DFT results

- Ni8Zn in I4/mmm, tetragonal, +1% strain applied along the [110] axis: SOGGA density of states within about 0.2 eV of the Fermi level 1.575 states/eV per atom, spin polarisation near the Fermi level -69.73 %, largest spin moment on one atom 0.497 μB
- Rh5Ni in P4/mmm, tetragonal: PBEsol+SOC density of states within about 0.2 eV of the Fermi level 1.461 states/eV per atom
- HfTi2Mo2N5 in R3m, rhombohedral: r²SCAN density of states within about 0.2 eV of the Fermi level 0.505 states/eV per atom
- Bi2O2Te in I4/mmm, tetragonal: DFT-LDA density of states within about 0.2 eV of the Fermi level 0.060 states/eV per atom
- Li8Cu in I4/mmm, tetragonal, +2% equibiaxial strain in (100), other strain components zero: r²SCAN density of states within about 0.2 eV of the Fermi level 0.439 states/eV per atom
- Ge3Sn4 in P-3m1, trigonal: OFR2 density of states within about 0.2 eV of the Fermi level 0.504 states/eV per atom
- SrPd5Ge2 in Immm, orthorhombic, at a pressure of 12 GPa: rSCAN density of states within about 0.2 eV of the Fermi level 0.360 states/eV per atom
- W2TaSe4Te2 in P3m1, trigonal, cell parameters taken from W2VSe4Te2: r²SCAN+rVV10 density of states within about 0.2 eV of the Fermi level 0.533 states/eV per atom
- TaMoS2Se2 in R3m, rhombohedral: DFT-LDA density of states within about 0.2 eV of the Fermi level 0.448 states/eV per atom
- NbAl3 in Pmm2, orthorhombic: MVS density of states within about 0.2 eV of the Fermi level 0.292 states/eV per atom, mean Fermi velocity 3.953 10⁵ m/s
- DyFe3B2 in P6/mmm: PBEsol+SOC (remark: doubtful) density of states within about 0.2 eV of the Fermi level 1.389 states/eV per atom
- Sr2RuSe4 in I4/mmm, tetragonal: DFT-LDA density of states within about 0.2 eV of the Fermi level 0.836 states/eV per atom
- Ti4O5 in I4/m, +3% uniaxial strain along [001], other dimensions held: GFN1-xTB (tight binding) density of states within about 0.2 eV of the Fermi level 2.360 states/eV per atom, energy relative to the unstrained cell 5.474 meV/atom, uniaxial stress, positive in tension 4.697 GPa
- L12 VCo3, +3% equibiaxial strain in (111): SCAN density of states within about 0.2 eV of the Fermi level 0.642 states/eV per atom, mean Fermi velocity 3.012 10⁵ m/s
- Fe4PtPd in F-43m, cubic, ↑↑↓↓: mBEEF density of states within about 0.2 eV of the Fermi level 0.955 states/eV per atom, largest spin moment on one atom 2.698 μB, energy relative to the parallel start 334.0 meV per Fe atom
- YZnSn2 in P4/nmm, tetragonal, +3.6% strain applied along the [100] axis: vdW-DF2 density of states within about 0.2 eV of the Fermi level 0.424 states/eV per atom
- CSi7 in P-4m2: GGA-PBEsol density of states within about 0.2 eV of the Fermi level 0.058 states/eV per atom
- W3CrB4 in Imm2, orthorhombic, +1.5% strain along [100], no Poisson relaxation: GGA-PBEsol density of states within about 0.2 eV of the Fermi level 0.459 states/eV per atom, energy relative to the unstrained cell 3.742 meV/atom, uniaxial stress, positive in tension 8.206 GPa
- Co3CuAl4 in P2/m, monoclinic, +1.2% strain applied along the [001] axis: r²SCAN density of states within about 0.2 eV of the Fermi level 0.496 states/eV per atom, energy relative to the unstrained cell 1.347 meV/atom, uniaxial stress, positive in tension 3.115 GPa
- TaFe6Cd in P4/mmm, tetragonal, cell parameters taken from TaFe6Ga: WC density of states within about 0.2 eV of the Fermi level 0.875 states/eV per atom, spin polarisation near the Fermi level -17.96 %, largest spin moment on one atom 2.140 μB
- Nb5Ta in P-62m, hexagonal: LAK density of states within about 0.2 eV of the Fermi level 1.264 states/eV per atom
- Ta2Mo3C2N3 in P3m1, trigonal: LAK density of states within about 0.2 eV of the Fermi level 0.187 states/eV per atom
- WNbV2C3 in R3m, rhombohedral: r²SCAN density of states within about 0.2 eV of the Fermi level 0.508 states/eV per atom
- Ru2Si3 in P-3m1, trigonal: GGA-PBEsol density of states within about 0.2 eV of the Fermi level 0.515 states/eV per atom
- Ti3VCo4 in P4/mmm, tetragonal: GGA-PBEsol density of states within about 0.2 eV of the Fermi level 1.059 states/eV per atom, spin polarisation near the Fermi level 34.11 %, largest spin moment on one atom 1.059 μB
- Ag3Cu5 in P2/m, -1.5% biaxial strain in the (001) plane: HLE17 (remark: doubtful: the k-mesh, or the interpolation on it, may be too coarse) density of states within about 0.2 eV of the Fermi level 0.260 states/eV per atom
- Nb2CrB6 in P6/mmm, hexagonal, cell parameters taken from V2CrB6: GGA-PBEsol density of states within about 0.2 eV of the Fermi level 0.306 states/eV per atom, spin polarisation near the Fermi level -0.03 %, largest spin moment on one atom 1.039 μB, magnetocrystalline anisotropy (positive for an easy axis) -0.002 meV/atom, magnetocrystalline anisotropy per volume (positive for an easy axis) -0.032 MJ/m³, orbital moment of the most magnetic element -0.002 μB
- CuBeSe2 in I-42d, +1% uniaxial strain along [110], other dimensions held: GGA-PBEsol density of states within about 0.2 eV of the Fermi level 0.667 states/eV per atom, energy relative to the unstrained cell 0.604 meV/atom, uniaxial stress, positive in tension 1.168 GPa
- Hf2FeCd in P4/mmm, on the lattice of Hf2FeIn: GGA-PBEsol density of states within about 0.2 eV of the Fermi level 1.012 states/eV per atom, mean Fermi velocity 2.915 10⁵ m/s
- AuS in P63/mmc: N12-SX density of states within about 0.2 eV of the Fermi level 0.487 states/eV per atom, mean Fermi velocity 7.267 10⁵ m/s
- MoPd7 in I4/mmm, tetragonal, -1.5% equibiaxial strain in (100): r²SCAN+SOC density of states within about 0.2 eV of the Fermi level 0.832 states/eV per atom
- Zr4AsSe5 in C2/m, monoclinic, +2.4% equibiaxial strain in (001): r²SCAN density of states within about 0.2 eV of the Fermi level 0.414 states/eV per atom, energy relative to the unstrained cell 12.51 meV/atom, mean in-plane stress, positive in tension 3.389 GPa